Pb₄Sn₂S₄TeSe in Amm2
functional: PBEsol
remark: doubtful: it includes the strain energy of another functional's geometry
E_f: -0.4 eV atom⁻¹

ordered Hf₀.₅Ti₀.₅S₂, isolated sheet, strained +3% along both in-plane axes
functional: revTPSS
computed band gap: 0.8 eV

ordered In₀.₅Al₀.₅Sb in R3m, same cell size and shape as InGaSb₂
functional: PET-OMat-S (machine-learned potential)
B_0: 43 GPa

LiBiO₂ in R-3m
functional: PBE0@PBE
computed direct gap E_g,dir: 3.129 eV

Sn₂SiGeO₈ in Immm, +3% (001) biaxial strain, out-of-plane dimension fixed
functional: PBE
⟨d_NN⟩: 1.926 angstrom
smallest first-neighbour distance of germanium: 1.914 angstrom
largest Ge–ligand distance in the first coordination shell: 2.035 angstrom

GeNbCSn in Pmm2
functional: PET-OMat-S (machine-learned potential)
remark: doubtful: it relaxed to a cell whose proportions differ from the given one's by over 8%; without LO-TO splitting
highest phonon wavenumber at q = 0 (without LO–TO splitting): 582 cm⁻¹

ordered PtGe₀.₂₅Si₀.₇₅ in Pmc2₁, uniaxially strained by +1% along [010]
functional: r²SCAN
total energy per atom referenced to zero strain: 0.786 meV/atom
uniaxial stress (tension positive): 1.858 GPa

Mn₃AgO₆ in Cc
functional: PBE+U
volume per atom: 14 Å³ per atom

TiO₂ in Fm-3m, same cell size and shape as ZrO₂
functional: PW91
computed direct gap E_g,dir: 1.447 eV
measured: unstrained TiO2 (anatase, I41/amd): smallest direct gap = 3.5 eV

defect chalcopyrite HgGa₂Se₄ in I-4
functional: r²SCAN
average electron effective mass: 0.14 m_e

InGaAlSb₃ in Imm2, ε = +1% along [001], all other strain components zero
functional: PET-MAD-S 1.6 (machine-learned potential)
lowest zone-centre optic mode frequency (negative when imaginary): 47.59 cm⁻¹

cubic perovskite BaTiO₃, uniaxially strained by -3% along [111]
functional: r²SCAN
total energy per atom referenced to zero strain: 12.61 meV/atom
uniaxial stress (tension positive): -10.26 GPa